We ran r²SCAN+rVV10 on a top Hf atom (originally bonded to 6 F; already out on the surface, 6.3 Å from its lattice site) carrying 1 NH2 (the surface has 1 F fewer) on fluorinated m-HfO2(-111) with 18.3 F/nm² (restructured surface, 1.31 nm² supercell) (remark: the surface has many rebuilt forms, and lower ones may exist; the surface is metastable, as it has a lower form) and found that its atomic charge of Hf from Bader analysis is 2.82 e, its total Bader charge on the ligands is -0.57 e, its outward shift of the Hf atom is 0.02 Å, its shortest hafnium–surface bond length is 2.18 Å and its number of bonds anchoring the hafnium atom to the surface that remain is 2.